compound, system, functional, remark, "ΔE between final and initial polarization states, E_final − E_initial, with dopants kept on their original sites [meV per formula unit]", "c-axis spontaneous polarization, half the polarization change on switching [μC cm⁻²]"
"Hf0.5Zr0.5O2 (polar orthorhombic, No. 29) doped with Mg and W on 3.12% and 3.12% of the cation sites respectively", "zero stress, single Hf15Zr15MgWO64 SQS cell, homogeneous polarization switching with polar and spacer layers interchanged", PBEsol, not checked against measurements, -0.6, 53.4
polar orthorhombic (Pca21) HfO2 with Sc on 3.12% of the cation sites and H on 1.56% of the anion sites, "stress-free, one quasi-random Hf31ScO63H cell, uniform polarization reversal with the polar and spacer layers swapping roles", r2SCAN+rVV10, not checked against measurements, 9.3, 53.1
HfO2 in the polar orthorhombic (Pca2₁) phase with anion-site C (1.56%) and compensating vacancies on 1.56% of the O sites, "uniform P → −P switching, polar ↔ spacer layer conversion, unstressed Hf32CO62 cell", r²SCAN, not checked against measurements, 12.6, 47.7
polar Pca2₁ phase of HfO2 with 6.25 cat.% Y and compensating vacancies on 1.56% of O sites, "(111) layer under equibiaxial strain of +1%, one Hf30Y2O63 special quasi-random cell, domain-wall-free switching with interchange of spacer and polar sublayers", LDA, not checked against measurements, 15.6, 49.1